Fe5Rh2Pt [I4/mmm]; DFT-r2SCAN; real part of the dielectric function at 633 nm -0.98; ε″(633 nm) 21
MnGaMoO6 [P42nm]; r²SCAN+U; shear modulus 121 GPa; Young's modulus 309 GPa; transverse contraction ratio 0.28; ρ 5.76 g/cm³; bulk modulus 232 GPa; universal elastic anisotropy (A_U) 1.1
Y4GeSe2 [Cmcm]; r²SCAN+rVV10; mean Y Bader volume 19.0 Å³; mean Ge Bader volume 39.0 Å³; mean Se Bader volume 31.5 Å³
La6Zn5Sn [Cmmm]; DFT-r2SCAN; 450 nm reflectance 53 %; 550 nm reflectance 61 %; 633 nm reflectance 60 %; 650 nm reflectance 60 %
Mg2PdF8 [C2/m]; DFT-r2SCAN; m_h* (2° from c) 4.9 m_0; effective hole mass parallel to b 5.0 m_0; effective hole mass along a direction tilted 2° from the normal to the b–c plane 16 m_0
Y4RhBi [P21/m]; DFT-r2SCAN; ρ × λ (worst axis) 42.2 ×10⁻¹⁶ Ω m²; spin polarisation of the current -1 %
Gd3ReO8 [P21/c]; DFT-r2SCAN; critical temperature for antiferromagnetic order 3.6 K; T_MF 7.6 K; T_CW -9.9 K; width of the magnon spectrum 0.59 meV; maximum spin wave speed c_max 0.14 km s⁻¹; lowest magnon velocity 0.07 km s⁻¹
CaCe2Br6 [C2/m]; r²SCAN+rVV10; effective hole mass parallel to b 2.9 m_0; effective hole mass along a direction 3° from the a axis 3.4 m_0; valence-band hole effective mass at an angle of 3° to the reciprocal axis c* 17 m_0